According to r²SCAN with spin–orbit coupling, NbS₂Br₂ (space group P1̄) has an undoped Seebeck coefficient at 900 K of -434 uV/K.